DFT results

crystal  system  theory  remark  result
Mg-doped 4H-SiC (P6₃mc, 1.56% of Si sites substituted, 7.6×10²⁰ cm⁻³)  periodic array of neutral dopants, site beside 4 C (quasi-cubic), at the undoped r2SCAN lattice, site symmetry 3m, no spin-orbit coupling  r2SCAN  not checked against measurements; another form is close in energy, and other methods may prefer it  magnetic moment per impurity atom 2 μ_B; on-site magnetic moment of magnesium 0.05 μ_B; mag. moment on the atoms bonded to Mg 0.67 μ_B
amorphous indium gallium zinc oxide with an atomic ratio of In:Ga:Zn = 2:3:1  Ga atom (bonded to 5 O; 3.97 Å from the defect) at an O vacancy (charge +2; the missing O was bonded to 4 In; nearest metals In at 2.0 Å, In at 2.3 Å, In at 2.3 Å, In at 2.4 Å and Ga at 3.8 Å)  r2SCAN  not checked against measurements; a learned potential made the glass; includes a lasting rearrangement of the glass; without the cell's charged background, about 0.2 eV higher per unit of positive charge; with the core hole its sign may differ  Ga 1s binding energy shift without final-state effects, relative to the Ga average in the defect-free film -0.54 eV; initial-state ΔBE(Ga 1s) vs. the same atom without the defect 0.08 eV